Calculated properties

intermetallic W$_4$Cr$_5$ (space group I4/mmm, No. 139) | DFT-r2SCAN | magnetization M: 0.00 μ_B/atom
gallium aluminum oxide (GaAlO$_3$) (space group Pna2$_1$, No. 33) | DFT-r2SCAN (remark: no self-trapped carrier was found) | energy gain on self-trapping of an excess electron: 0.00 eV